First-principles data

| crystal | symmetry | method | result |
|---|---|---|---|
| MgPt$_4$In$_3$ | I4/mmm, no. 139 | r²SCAN | field gradient Vzz (Mg) 0.13 ×10²¹ V/m²; field gradient's asymmetry (Mg) 0.00; quadrupole coupling size (Mg) 0.634 MHz; highest NQR line (Mg) 0.190 MHz |
| LaRh$_3$Pt$_2$ | P6/mmm, no. 191 | r²SCAN | states at Fermi level with spin-orbit coupling 0.77 per eV per atom; cohesive energy with spin-orbit coupling 5.55 eV/atom |
| ScFe$_4$Sn | F$\bar{4}$3m, no. 216 | r²SCAN | states at Fermi level with spin-orbit coupling 1.18 per eV per atom |
| Pd$_8$Ga$_2$Al | Immm, no. 71 | r²SCAN | formation energy -0.57 eV/atom |